Computed values

A substitutional carbon impurity at the oxygen site complexed with a substitutional carbon impurity at the oxygen site in Hf1 O2 (Pca2<sub>1</sub>, No. 29) (charge +1, spin 1/2, on the O site with 4 Hf at a mean 2.18 Å and the O site with 4 Hf at a mean 2.18 Å, about C1 symmetry, nucleus: Hf with 6 O at 2.02 to 2.26 Å and 1 C at 2.43 Å, 2.43 Å from the atom with the most spin) was studied in r2SCAN on HSE06 geometries (remark: hardly checked against measurements for such a metal; the electron may be partly the host's own; the orbital term is left out, and may be large; the isotropic part lacks core polarization), where its isotropic hyperfine coupling constant of ¹⁷⁷Hf equals -14.3 MHz and its dipolar ¹⁷⁷Hf hyperfine coupling constant T (A∥ = a<sub>iso</sub> + 2T) equals -0.50 MHz.